Relaxed structures from a DFT study of C on O's site in a stack of monoclinic HfO2(010) between TiN(001) electrodes with 7.5 more O per nm²

They can include metastable forms and reference structures, such as a clean host or a free molecule. Learned potentials proposed many of the starting structures, and made any amorphous part.

A periodic cell (CHf56N60O127Ti60, net moment 1 μB), relaxed in r2SCAN:
304
Lattice="10.59 0 0 3.6134 10.0883 0 0.1705 -0.6816 30.7804" pbc="T T T"
Ti 1.585 4.24 0.009
Ti 3.891 5.967 0.029
Ti 12.76 8.481 0.039
Ti 3.302 1.729 0.159
N 10.103 4.843 0.219
N 5.96 5.491 0.24
N 8.287 7.234 0.159
N 9.6 0.361 0.341
N 1.23 2.17 0.322
N 7.575 3.092 0.338
N 3.595 3.855 0.301
N 12.444 6.371 0.27
N 4.271 7.973 0.344
N 10.717 8.885 0.26
N 5.31 1.436 0.356
N 6.586 9.699 0.35
Ti 10.032 4.719 2.127
Ti 8.327 7.223 2.101
Ti 7.7 3.013 2.232
Ti 9.461 0.489 2.289
N 7.4 0.911 2.257
Ti 5.352 1.334 2.334
Ti 1.183 2.174 2.306
N 12.101 4.277 2.281
N 8.026 5.14 2.296
Ti 5.986 5.536 2.281
N 3.909 5.946 2.313
Ti 12.417 6.378 2.312
N 12.751 8.464 2.326
Ti 10.667 8.901 2.254
Ti 6.605 9.681 2.319
N 0.936 0.047 2.37
N 3.272 1.745 2.352
N 9.747 2.609 2.392
N 5.643 3.446 2.389
Ti 3.62 3.862 2.366
N 10.358 6.8 2.384
N 6.304 7.611 2.389
Ti 4.25 8.035 2.366
N 8.646 9.298 2.365
Ti 12.08 4.291 4.437
Ti 0.91 0.068 4.484
N 9.446 0.489 4.46
Ti 7.393 0.907 4.471
N 5.34 1.326 4.484
Ti 3.286 1.746 4.458
N 1.214 2.176 4.457
Ti 9.736 2.623 4.46
N 7.706 3.021 4.485
Ti 5.673 3.437 4.488
N 3.583 3.854 4.465
N 10.062 4.699 4.454
Ti 8.042 5.109 4.484
N 5.98 5.527 4.472
Ti 3.905 5.952 4.471
N 12.419 6.376 4.47
Ti 10.357 6.793 4.458
N 8.338 7.204 4.488
Ti 6.319 7.613 4.505
N 4.226 8.049 4.477
Ti 12.726 8.465 4.454
N 10.694 8.882 4.458
Ti 8.663 9.281 4.483
N 6.595 9.727 4.485
N 0.924 0.07 6.591
Ti 9.434 0.48 6.61
N 3.26 1.768 6.571
Ti 1.204 2.222 6.625
N 9.754 2.605 6.576
N 5.648 3.439 6.616
Ti 3.559 3.868 6.576
N 12.095 4.292 6.553
N 8.041 5.102 6.557
Ti 5.982 5.525 6.631
N 3.9 5.957 6.628
N 10.373 6.762 6.646
Ti 4.189 8.041 6.576
N 12.756 8.457 6.552
N 8.653 9.293 6.551
Ti 6.626 9.73 6.637
N 7.386 0.904 6.687
Ti 5.324 1.326 6.655
Ti 7.732 3.002 6.69
Ti 12.413 6.367 6.661
N 6.299 7.625 6.659
Ti 10.699 8.89 6.713
Ti 10.073 4.679 6.844
Ti 8.368 7.184 6.816
N 9.476 0.379 8.589
N 5.182 1.456 8.602
N 1.224 2.205 8.593
N 3.537 3.931 8.598
N 4.214 8.049 8.64
N 10.827 8.81 8.606
N 6.58 9.733 8.619
N 7.682 3.017 8.684
N 5.954 5.532 8.67
N 12.438 6.411 8.704
N 8.297 7.056 8.723
Ti 0.894 0.086 8.786
N 10.114 4.667 8.785
Ti 5.639 3.422 8.904
Ti 3.918 5.937 8.913
Ti 6.224 7.664 8.934
Ti 7.491 0.842 9.029
Ti 3.148 1.969 9.174
Ti 10.369 6.886 9.303
Ti 12.8 8.388 9.272
Ti 9.693 2.63 9.523
Ti 12.138 4.191 9.487
Ti 7.987 5.102 9.607
Ti 8.316 9.851 9.714
O 6.429 0.344 10.475
O 1.059 0.388 10.523
O 8.638 1.311 10.605
O 2.725 3.058 10.678
O 5.566 3.315 10.676
O 3.732 0.85 10.788
O 10.896 3.104 10.827
O 3.942 5.875 10.814
O 11.311 7.826 10.805
O 6.043 7.943 10.797
O 9.334 6.181 10.86
O 8.618 3.745 10.977
O 11.97 5.315 11.018
O 13.64 8.418 11.006
O 6.902 5.537 11.07
O 8.544 8.599 11.093
Hf 10.267 4.731 12.006
Hf 5.157 4.771 12.015
Hf 4.809 9.122 11.953
Hf 10.257 9.16 12.059
Hf 12.853 6.837 12.163
Hf 7.584 7.078 12.218
Hf 2.963 1.961 12.388
Hf 8.296 2.117 12.402
O 6.785 0.865 13.022
O 1.458 0.773 13.059
O 4.414 3.265 13.269
O 11.36 5.896 13.325
O 6.085 6.001 13.308
O 6.365 8.458 13.344
O 9.723 3.294 13.424
O 3.464 5.666 13.41
O 8.738 5.737 13.442
O 3.668 8.212 13.437
O 11.669 8.361 13.385
O 1.807 3.24 13.512
O 7.05 3.36 13.467
O 9.023 8.28 13.484
O 9.372 0.829 13.616
O 4.102 0.827 13.674
Hf 11.001 1.944 14.443
Hf 5.698 1.976 14.427
Hf 4.898 6.997 14.573
Hf 10.219 6.975 14.578
Hf 3.044 4.195 14.895
Hf 8.335 4.232 14.923
Hf 7.58 9.291 14.895
Hf 12.874 9.267 14.886
O 0.368 0.228 15.571
O 5.688 0.259 15.571
O 4.686 5.292 15.647
O 9.98 5.305 15.703
O 4.293 2.833 15.947
O 6.104 7.973 15.894
O 1.638 2.83 15.996
O 9.582 2.831 15.994
O 6.948 2.854 15.971
O 3.468 7.878 16.038
O 8.787 7.9 16.024
O 11.446 7.904 15.955
O 7.319 5.398 16.182
O 8.325 0.258 16.334
O 12.671 5.332 16.257
O 3.033 0.268 16.359
Hf 5.742 4.249 17.057
Hf 11.014 4.203 17.072
Hf 4.906 9.289 17.068
Hf 10.207 9.286 17.064
Hf 3.044 1.973 17.491
Hf 8.334 1.954 17.503
Hf 12.798 6.999 17.51
Hf 7.5 7.059 17.475
O 5.714 5.999 18.112
O 1.318 0.919 18.154
O 6.616 0.902 18.164
O 11.121 5.911 18.204
O 9.777 3.307 18.537
O 4.468 3.358 18.504
O 3.642 8.393 18.548
O 8.941 8.504 18.547
O 7.1 3.309 18.619
O 1.828 3.359 18.617
O 6.278 8.428 18.597
O 11.596 8.389 18.592
C 8.442 5.871 18.871
O 3.952 0.93 18.992
O 9.259 0.884 18.979
O 3.136 5.945 18.968
Hf 5.699 1.964 19.646
Hf 4.877 7.009 19.636
Hf 10.138 6.966 19.632
Hf 10.997 1.943 19.662
Hf 3.114 4.22 20.078
Hf 8.427 4.188 20.111
Hf 12.867 9.243 20.084
Hf 7.594 9.26 20.061
O 0.415 0.201 20.743
O 5.697 0.243 20.771
O 4.851 5.283 20.762
O 10.161 5.272 20.844
O 1.709 2.814 21.127
O 6.165 7.859 21.112
O 4.336 2.837 21.181
O 6.965 2.802 21.161
O 9.68 2.761 21.216
O 3.521 7.869 21.225
O 8.81 7.886 21.208
O 11.469 7.872 21.16
O 3.053 0.216 21.568
O 8.345 0.225 21.567
O 2.214 5.265 21.566
O 7.478 5.275 21.555
Hf 5.773 4.221 22.219
Hf 11.08 4.192 22.233
Hf 4.948 9.25 22.235
Hf 10.238 9.259 22.234
Hf 3.077 1.932 22.649
Hf 8.363 1.932 22.67
Hf 7.553 7.01 22.657
Hf 12.838 7 22.671
O 1.342 0.875 23.369
O 6.643 0.868 23.41
O 5.89 5.887 23.47
O 11.207 5.86 23.475
O 4.506 3.342 23.69
O 9.792 3.345 23.696
O 6.344 8.39 23.732
O 8.988 8.393 23.743
O 1.849 3.295 23.78
O 7.125 3.312 23.779
O 3.692 8.395 23.781
O 11.63 8.376 23.78
O 8.585 5.922 24.035
O 3.278 5.927 24.075
O 3.996 0.909 24.156
O 9.275 0.884 24.158
Hf 10.988 1.94 24.822
Hf 5.696 1.954 24.846
Hf 4.93 7.026 24.832
Hf 10.231 6.998 24.811
Hf 3.076 4.22 25.151
Hf 8.349 4.25 25.153
Hf 7.565 9.279 25.285
Hf 12.872 9.253 25.311
O 5.579 0.307 26.117
O 10.855 0.319 26.054
O 9.549 2.944 26.239
O 6.168 7.984 26.213
O 6.901 2.864 26.345
O 4.314 3.013 26.289
O 9.833 5.487 26.281
O 4.508 5.553 26.309
O 8.846 7.929 26.304
O 11.52 7.863 26.271
O 1.629 2.777 26.35
O 12.477 5.231 26.404
O 7.208 5.329 26.403
O 3.565 7.962 26.457
O 8.166 0.274 26.702
O 2.906 0.363 26.667
Hf 10.271 9.108 27.33
Hf 5.015 9.266 27.34
Hf 10.988 4.146 27.505
Hf 5.714 4.389 27.565
Hf 8.314 2.066 27.669
Hf 2.817 6.453 27.708
Hf 8.302 6.493 27.725
Hf 3.176 2.1 27.774
O 10.03 2.623 28.627
O 4.932 2.803 28.718
O 11.667 5.684 28.652
O 6.597 5.91 28.708
O 9.951 7.476 28.75
O 0.631 0.286 28.939
O 1.936 3.278 28.917
O 7.259 3.398 28.922
O 9.237 5.04 28.863
O 4.036 5.348 28.906
O 7.674 8.12 28.9
O 13.002 7.908 29.047
O 5.255 8.168 29.048
O 6.319 -0.177 29.124
O 3.309 0.746 29.2
O 8.527 0.791 29.247
Ti 10.25 1.376 30.015
Ti 10.582 6.12 30.12
Ti 6.43 7.037 30.239
Ti 8.878 8.592 30.208
Ti 8.201 4.338 30.423
Ti 5.772 2.833 30.455
Ti 4.828 9.259 30.552
Ti 7.469 0.291 30.697

A periodic cell (CHf56N60O127Ti60), relaxed in r2SCAN:
304
Lattice="10.59 0 0 3.6134 10.0883 0 0.1705 -0.6816 30.7804" pbc="T T T"
Ti 1.58 4.238 0.034
Ti 3.892 5.966 0.047
Ti 12.761 8.482 0.045
Ti 3.299 1.72 0.169
N 10.101 4.825 0.219
N 5.958 5.48 0.246
N 8.295 7.228 0.163
N 9.587 0.369 0.343
N 1.228 2.161 0.323
N 7.582 3.087 0.338
N 3.595 3.85 0.302
N 12.439 6.371 0.266
N 4.266 7.975 0.345
N 10.716 8.883 0.263
N 5.309 1.427 0.36
N 6.586 9.698 0.354
Ti 10.028 4.713 2.139
Ti 8.325 7.219 2.107
Ti 7.698 3.009 2.239
Ti 9.457 0.489 2.298
N 7.397 0.907 2.259
Ti 5.35 1.329 2.338
Ti 1.18 2.17 2.315
N 12.1 4.274 2.277
N 8.023 5.137 2.296
Ti 5.984 5.533 2.283
N 3.906 5.944 2.31
Ti 12.413 6.374 2.316
N 12.749 8.462 2.326
Ti 10.665 8.898 2.26
Ti 6.602 9.676 2.328
N 0.932 0.043 2.367
N 3.269 1.741 2.353
N 9.744 2.606 2.391
N 5.641 3.441 2.389
Ti 3.618 3.856 2.367
N 10.356 6.796 2.381
N 6.3 7.607 2.385
Ti 4.248 8.033 2.368
N 8.643 9.294 2.364
Ti 12.079 4.286 4.433
Ti 0.906 0.064 4.484
N 9.443 0.485 4.459
Ti 7.39 0.904 4.471
N 5.336 1.322 4.483
Ti 3.283 1.743 4.457
N 1.211 2.171 4.457
Ti 9.733 2.62 4.46
N 7.702 3.018 4.484
Ti 5.668 3.435 4.489
N 3.58 3.85 4.465
N 10.058 4.696 4.453
Ti 8.037 5.105 4.484
N 5.976 5.522 4.471
Ti 3.901 5.948 4.471
N 12.416 6.374 4.47
Ti 10.355 6.789 4.458
N 8.334 7.199 4.488
Ti 6.313 7.609 4.509
N 4.222 8.046 4.476
Ti 12.723 8.46 4.453
N 10.69 8.877 4.459
Ti 8.66 9.276 4.483
N 6.592 9.724 4.484
N 0.919 0.067 6.59
Ti 9.428 0.478 6.604
Ti 5.322 1.32 6.643
N 3.256 1.764 6.574
Ti 1.2 2.22 6.615
N 9.749 2.602 6.576
N 5.644 3.435 6.616
Ti 3.553 3.862 6.572
N 12.092 4.289 6.556
N 8.036 5.097 6.559
Ti 5.978 5.521 6.625
N 3.896 5.952 6.632
N 10.37 6.758 6.645
Ti 4.184 8.04 6.574
N 12.75 8.456 6.555
N 8.649 9.289 6.551
Ti 6.623 9.726 6.627
N 7.381 0.9 6.685
Ti 7.728 2.998 6.682
Ti 12.408 6.362 6.657
N 6.293 7.621 6.665
Ti 10.694 8.887 6.706
Ti 10.068 4.674 6.836
Ti 8.365 7.178 6.803
N 9.471 0.384 8.584
N 5.187 1.447 8.595
N 1.217 2.199 8.59
N 3.534 3.923 8.597
N 4.208 8.046 8.639
N 10.808 8.808 8.608
N 6.574 9.734 8.617
N 7.679 3.013 8.684
N 5.95 5.525 8.675
N 12.433 6.413 8.696
N 8.293 7.049 8.717
Ti 0.891 0.087 8.772
N 10.099 4.663 8.782
Ti 5.632 3.417 8.895
Ti 3.907 5.93 8.892
Ti 6.22 7.653 8.905
Ti 7.477 0.839 9.02
Ti 3.156 1.944 9.161
Ti 10.36 6.874 9.292
Ti 12.794 8.389 9.252
Ti 9.682 2.611 9.506
Ti 12.136 4.155 9.463
Ti 7.983 5.087 9.579
Ti 8.323 9.833 9.674
O 1.053 0.386 10.52
O 6.418 0.354 10.479
O 8.635 1.288 10.604
O 2.724 3.05 10.674
O 5.554 3.294 10.676
O 3.737 0.835 10.773
O 10.89 3.082 10.819
O 3.922 5.87 10.826
O 11.308 7.809 10.806
O 6.04 7.926 10.802
O 9.318 6.172 10.864
O 8.609 3.727 10.979
O 11.96 5.297 10.998
O 13.629 8.412 10.998
O 6.895 5.513 11.069
O 8.539 8.586 11.065
Hf 4.798 9.112 11.922
Hf 10.262 4.711 11.975
Hf 5.157 4.758 11.988
Hf 10.25 9.148 12.026
Hf 12.85 6.809 12.123
Hf 7.576 7.064 12.184
Hf 2.984 1.952 12.362
Hf 8.308 2.098 12.389
O 6.805 0.841 13.031
O 1.484 0.759 13.054
O 4.435 3.254 13.279
O 11.357 5.877 13.3
O 6.089 5.967 13.315
O 9.741 3.279 13.424
O 3.464 5.667 13.436
O 3.651 8.213 13.424
O 9.012 8.269 13.437
O 11.645 8.346 13.399
O 6.336 8.423 13.361
O 1.835 3.226 13.515
O 7.076 3.325 13.496
O 8.732 5.718 13.46
O 4.132 0.809 13.647
O 9.389 0.813 13.607
Hf 5.72 1.934 14.422
Hf 11.025 1.925 14.421
Hf 4.876 6.982 14.522
Hf 10.211 6.962 14.531
Hf 3.071 4.171 14.889
Hf 8.37 4.197 14.912
Hf 7.571 9.288 14.852
Hf 12.857 9.256 14.867
O 0.354 0.223 15.565
O 5.679 0.215 15.594
O 4.725 5.294 15.678
O 10.008 5.291 15.696
O 6.076 7.935 15.916
O 8.717 7.856 15.91
O 1.654 2.812 15.996
O 4.301 2.809 15.955
O 6.945 2.811 15.988
O 9.593 2.802 15.997
O 3.455 7.876 16.026
O 11.412 7.864 15.979
O 3.009 0.24 16.339
O 8.311 0.21 16.346
O 7.405 5.297 16.302
O 12.694 5.317 16.251
Hf 5.733 4.195 17.059
Hf 11.043 4.205 17.052
Hf 10.172 9.176 17.084
Hf 4.871 9.296 17.067
Hf 7.381 7.074 17.333
Hf 3.055 1.933 17.488
Hf 8.328 1.919 17.472
Hf 12.821 6.986 17.494
O 6.622 0.842 18.187
O 1.309 0.922 18.156
O 5.841 5.886 18.229
O 11.163 5.885 18.233
O 4.481 3.3 18.514
O 9.753 3.387 18.536
O 3.648 8.379 18.549
O 1.845 3.337 18.616
O 7.14 3.344 18.618
C 8.915 8.024 18.602
O 6.211 8.41 18.575
O 11.676 8.393 18.627
O 3.201 5.91 18.914
O 3.98 0.839 18.959
O 9.284 0.916 18.968
O 8.433 6.542 19.023
Hf 11.002 1.978 19.642
Hf 4.889 7.002 19.636
Hf 5.691 1.908 19.651
Hf 10.379 7.007 19.727
Hf 3.117 4.218 20.083
Hf 8.401 4.15 20.132
Hf 7.608 9.164 20.064
Hf 12.914 9.292 20.104
O 5.686 0.222 20.788
O 0.425 0.254 20.76
O 10.074 5.237 20.77
O 4.807 5.296 20.814
O 1.674 2.842 21.134
O 6.981 2.831 21.131
O 6.189 7.85 21.108
O 4.329 2.824 21.174
O 9.592 2.813 21.173
O 3.551 7.894 21.223
O 11.527 7.917 21.189
O 8.875 7.88 21.331
O 7.459 5.299 21.492
O 12.739 5.323 21.49
O 3.059 0.217 21.584
O 8.334 0.256 21.561
Hf 5.766 4.228 22.232
Hf 11.065 4.227 22.231
Hf 4.976 9.265 22.246
Hf 10.235 9.273 22.282
Hf 3.074 1.925 22.662
Hf 8.356 1.932 22.704
Hf 7.571 7.015 22.684
Hf 12.873 7.016 22.694
O 1.343 0.882 23.381
O 6.637 0.892 23.421
O 11.206 5.89 23.444
O 5.906 5.88 23.479
O 4.503 3.345 23.686
O 9.794 3.341 23.669
O 6.358 8.391 23.732
O 1.839 3.323 23.761
O 7.127 3.328 23.773
O 3.709 8.393 23.785
O 9.004 8.415 23.812
O 11.651 8.382 23.782
O 8.605 5.911 24.02
O 3.289 5.912 24.053
O 3.992 0.918 24.169
O 9.279 0.885 24.158
Hf 10.989 1.957 24.834
Hf 4.938 7.024 24.848
Hf 10.237 7.003 24.837
Hf 5.684 1.975 24.876
Hf 3.068 4.218 25.168
Hf 8.341 4.262 25.177
Hf 7.567 9.29 25.312
Hf 12.878 9.261 25.334
O 5.574 0.322 26.134
O 10.853 0.333 26.06
O 9.551 2.949 26.226
O 6.164 7.995 26.215
O 1.638 2.795 26.337
O 6.909 2.88 26.341
O 4.312 3.01 26.287
O 4.509 5.548 26.298
O 9.834 5.489 26.275
O 8.849 7.933 26.327
O 11.521 7.872 26.274
O 7.208 5.349 26.41
O 12.475 5.252 26.396
O 3.569 7.965 26.459
O 8.163 0.282 26.697
O 2.899 0.374 26.677
Hf 10.272 9.115 27.349
Hf 5.012 9.279 27.36
Hf 10.994 4.153 27.525
Hf 5.713 4.411 27.597
Hf 8.319 2.071 27.681
Hf 2.817 6.458 27.727
Hf 3.179 2.109 27.797
Hf 8.307 6.502 27.755
O 10.036 2.619 28.614
O 4.935 2.808 28.718
O 11.671 5.694 28.65
O 6.602 5.919 28.722
O 9.958 7.481 28.759
O 0.62 0.293 28.948
O 1.932 3.286 28.915
O 7.262 3.403 28.92
O 9.247 5.037 28.863
O 4.046 5.347 28.9
O 7.678 8.129 28.913
O 13.006 7.918 29.047
O 6.319 -0.169 29.13
O 5.254 8.174 29.052
O 3.306 0.746 29.203
O 8.526 0.791 29.241
Ti 10.24 1.392 30.04
Ti 10.586 6.121 30.143
Ti 8.886 8.597 30.231
Ti 6.425 7.067 30.257
Ti 8.201 4.339 30.433
Ti 5.77 2.826 30.469
Ti 4.813 9.277 30.562
Ti 7.477 0.292 30.705

A periodic cell (CHf56N60O127Ti60), relaxed in r2SCAN:
304
Lattice="10.59 0 0 3.6134 10.0883 0 0.1705 -0.6816 30.7804" pbc="T T T"
Ti 1.587 4.238 0.03
Ti 12.769 8.48 0.044
Ti 3.899 5.965 0.052
Ti 3.304 1.721 0.167
N 10.107 4.824 0.219
N 8.3 7.234 0.164
N 9.589 0.372 0.343
N 1.232 2.163 0.323
N 7.599 3.081 0.335
N 3.601 3.85 0.301
N 5.965 5.472 0.251
N 12.447 6.371 0.268
N 4.273 7.978 0.343
N 10.72 8.883 0.26
N 5.316 1.425 0.358
N 6.591 9.704 0.354
Ti 10.037 4.715 2.138
Ti 8.332 7.22 2.103
Ti 7.707 3.007 2.239
Ti 9.465 0.487 2.3
N 7.405 0.906 2.261
Ti 5.359 1.329 2.337
Ti 1.188 2.17 2.317
N 12.108 4.274 2.278
N 8.032 5.136 2.296
Ti 5.993 5.531 2.282
N 3.915 5.943 2.31
Ti 12.422 6.374 2.315
N 12.757 8.462 2.326
Ti 10.672 8.897 2.26
Ti 6.611 9.677 2.328
N 0.94 0.044 2.366
N 3.278 1.741 2.353
N 9.753 2.606 2.392
N 5.651 3.438 2.389
Ti 3.627 3.854 2.368
N 10.364 6.795 2.381
N 6.309 7.607 2.388
Ti 4.258 8.034 2.366
N 8.651 9.294 2.365
Ti 12.089 4.285 4.434
Ti 0.916 0.063 4.486
N 9.453 0.484 4.461
Ti 7.399 0.902 4.473
N 5.346 1.321 4.484
Ti 3.293 1.742 4.459
N 1.221 2.171 4.459
Ti 9.742 2.619 4.46
N 7.712 3.017 4.485
Ti 5.679 3.434 4.491
N 3.59 3.849 4.467
N 10.068 4.695 4.455
Ti 8.047 5.105 4.486
N 5.986 5.521 4.473
Ti 3.912 5.947 4.472
N 12.426 6.373 4.471
Ti 10.364 6.789 4.459
N 8.344 7.199 4.491
Ti 6.323 7.609 4.51
N 4.232 8.045 4.477
Ti 12.734 8.459 4.454
N 10.7 8.876 4.459
Ti 8.669 9.275 4.484
N 6.601 9.723 4.486
N 0.931 0.065 6.592
Ti 9.441 0.475 6.605
Ti 5.333 1.318 6.647
N 3.268 1.763 6.577
Ti 1.211 2.218 6.616
N 9.76 2.6 6.579
N 5.655 3.433 6.618
Ti 3.566 3.862 6.574
N 12.103 4.287 6.558
N 8.047 5.097 6.561
Ti 5.989 5.521 6.627
N 3.908 5.951 6.635
N 10.381 6.756 6.648
Ti 4.196 8.039 6.577
N 12.763 8.453 6.554
N 8.66 9.288 6.553
Ti 6.633 9.724 6.63
N 7.393 0.898 6.687
Ti 7.739 2.996 6.683
Ti 12.421 6.361 6.658
N 6.304 7.62 6.668
Ti 10.706 8.884 6.706
Ti 10.079 4.675 6.835
Ti 8.375 7.179 6.805
N 9.484 0.379 8.585
N 5.2 1.441 8.601
N 1.227 2.197 8.592
N 3.548 3.921 8.599
N 4.22 8.044 8.645
N 10.829 8.802 8.605
N 6.587 9.732 8.621
N 7.692 3.011 8.683
N 5.966 5.524 8.68
N 12.448 6.409 8.699
N 8.306 7.058 8.724
Ti 0.903 0.085 8.777
N 10.111 4.664 8.782
Ti 5.647 3.414 8.897
Ti 3.922 5.927 8.898
Ti 6.233 7.654 8.912
Ti 7.492 0.833 9.018
Ti 3.17 1.941 9.16
Ti 10.377 6.872 9.289
Ti 12.808 8.384 9.26
Ti 9.695 2.615 9.498
Ti 12.15 4.152 9.464
Ti 7.996 5.091 9.581
Ti 8.332 9.829 9.686
O 6.437 0.333 10.476
O 1.066 0.379 10.526
O 8.647 1.293 10.598
O 2.734 3.043 10.672
O 5.574 3.295 10.677
O 3.75 0.834 10.777
O 10.902 3.083 10.818
O 3.942 5.863 10.834
O 11.325 7.807 10.803
O 6.056 7.927 10.813
O 9.337 6.176 10.864
O 8.626 3.731 10.973
O 11.979 5.293 11.004
O 13.648 8.405 11.012
O 6.913 5.519 11.076
O 8.545 8.591 11.098
Hf 4.814 9.107 11.933
Hf 10.277 4.712 11.975
Hf 5.18 4.753 11.996
Hf 10.266 9.137 12.032
Hf 12.873 6.799 12.129
Hf 7.591 7.062 12.199
Hf 2.98 1.947 12.363
Hf 8.326 2.101 12.382
O 6.819 0.839 13.012
O 1.485 0.757 13.057
O 4.431 3.249 13.266
O 11.381 5.867 13.311
O 6.107 5.96 13.331
O 9.75 3.279 13.419
O 3.682 8.205 13.446
O 11.674 8.338 13.385
O 6.355 8.418 13.39
O 1.84 3.222 13.523
O 7.075 3.337 13.458
O 3.483 5.668 13.451
O 8.756 5.724 13.451
O 9.034 8.264 13.482
O 4.131 0.79 13.642
O 9.396 0.81 13.607
Hf 5.721 1.934 14.37
Hf 11.027 1.922 14.429
Hf 10.25 6.959 14.543
Hf 4.917 6.982 14.556
Hf 3.059 4.186 14.895
Hf 8.37 4.217 14.898
Hf 12.897 9.239 14.858
Hf 7.595 9.279 14.877
O 0.372 0.215 15.567
O 5.701 0.239 15.567
O 4.719 5.293 15.705
O 10.009 5.296 15.693
O 4.302 2.799 15.928
O 6.96 2.791 15.933
O 1.645 2.825 16.002
O 9.598 2.814 15.993
O 6.133 7.901 15.96
O 8.815 7.898 16.02
O 11.471 7.876 15.954
O 3.486 7.863 16.051
O 8.327 0.223 16.322
O 3.019 0.253 16.328
O 7.402 5.315 16.269
O 12.684 5.315 16.28
Hf 5.747 4.105 16.983
Hf 10.239 9.249 17.028
Hf 11.014 4.204 17.071
Hf 4.887 9.281 17.089
Hf 7.478 7.093 17.428
Hf 3.022 1.94 17.481
Hf 8.348 1.923 17.477
Hf 12.844 6.977 17.52
O 6.623 0.832 18.17
O 1.293 0.937 18.151
O 5.93 5.806 18.202
O 11.056 5.949 18.209
O 4.462 3.301 18.483
O 9.703 3.375 18.53
O 8.975 8.232 18.549
O 6.269 8.497 18.536
O 7.08 3.247 18.557
O 1.807 3.365 18.619
O 3.683 8.365 18.574
O 11.641 8.388 18.606
O 3.963 0.848 18.949
O 3.265 5.887 18.888
O 9.278 0.889 18.958
C 7.117 5.958 19.226
Hf 5.665 1.905 19.626
Hf 10.961 1.991 19.659
Hf 5.043 6.943 19.71
Hf 10.259 7.068 19.715
Hf 3.108 4.223 20.076
Hf 8.216 4.229 20.06
Hf 7.567 9.198 20.079
Hf 12.933 9.261 20.083
O 9.979 5.295 20.649
O 5.685 0.177 20.737
O 0.415 0.247 20.756
O 4.785 5.288 20.881
O 6.934 2.82 21.102
O 1.663 2.85 21.125
O 11.48 7.887 21.119
O 4.309 2.813 21.161
O 9.625 2.802 21.197
O 8.822 7.831 21.209
O 3.54 7.88 21.241
O 6.166 7.913 21.192
O 12.673 5.329 21.444
O 3.049 0.231 21.547
O 8.339 0.23 21.557
O 7.557 5.165 21.775
Hf 10.988 4.233 22.165
Hf 5.759 4.213 22.281
Hf 4.934 9.272 22.263
Hf 10.231 9.281 22.266
Hf 3.047 1.944 22.652
Hf 8.35 1.952 22.661
Hf 7.546 6.995 22.704
Hf 12.842 6.996 22.672
O 1.332 0.9 23.375
O 6.605 0.885 23.381
O 11.121 5.906 23.379
O 5.858 5.899 23.497
O 4.468 3.34 23.694
O 1.796 3.353 23.734
O 9.757 3.379 23.674
O 8.979 8.402 23.743
O 11.632 8.381 23.746
O 7.094 3.287 23.803
O 3.679 8.405 23.794
O 6.327 8.4 23.76
O 9.255 0.905 24.135
O 3.237 5.919 24.051
O 8.54 5.96 24.121
O 3.967 0.915 24.157
Hf 10.961 1.981 24.816
Hf 10.212 7 24.826
Hf 5.665 1.96 24.874
Hf 4.902 7.042 24.863
Hf 3.034 4.214 25.164
Hf 8.316 4.249 25.183
Hf 7.532 9.29 25.31
Hf 12.856 9.275 25.31
O 10.831 0.344 26.039
O 5.555 0.314 26.12
O 9.534 2.947 26.23
O 11.497 7.887 26.245
O 6.135 7.995 26.234
O 1.622 2.804 26.321
O 4.293 3.01 26.282
O 9.825 5.488 26.284
O 4.481 5.551 26.301
O 8.828 7.937 26.309
O 6.885 2.869 26.353
O 7.191 5.335 26.431
O 12.455 5.261 26.394
O 3.538 7.977 26.46
O 8.143 0.288 26.687
O 2.876 0.376 26.673
Hf 10.256 9.115 27.336
Hf 4.976 9.293 27.359
Hf 10.977 4.16 27.524
Hf 5.697 4.413 27.601
Hf 8.305 2.069 27.683
Hf 2.813 6.452 27.727
Hf 8.296 6.504 27.75
Hf 3.169 2.108 27.794
O 10.021 2.628 28.619
O 4.928 2.803 28.716
O 11.668 5.693 28.655
O 6.593 5.926 28.729
O 9.955 7.484 28.749
O 1.927 3.286 28.91
O 7.25 3.404 28.927
O 9.239 5.044 28.866
O 4.044 5.345 28.902
O 7.678 8.133 28.912
O 0.615 0.314 28.95
O 13.011 7.916 29.046
O 6.321 -0.165 29.123
O 5.252 8.195 29.052
O 3.31 0.747 29.201
O 8.532 0.782 29.234
Ti 10.228 1.412 30.052
Ti 10.582 6.128 30.142
Ti 8.889 8.605 30.226
Ti 6.424 7.083 30.252
Ti 8.2 4.338 30.435
Ti 5.775 2.821 30.463
Ti 4.813 9.297 30.561
Ti 7.486 0.287 30.699
